DFT results

## gaseous CoCp(vtms)⁺, quartet, cation of: (cyclopentadienyl)(vinyltrimethylsilane)cobalt
B2GP-PLYP-D3(BJ)//ωB97X-D3(BJ) results
remark: a ground state's spin is unsure
Eel(doublet) − Eel(quartet): -0.04 eV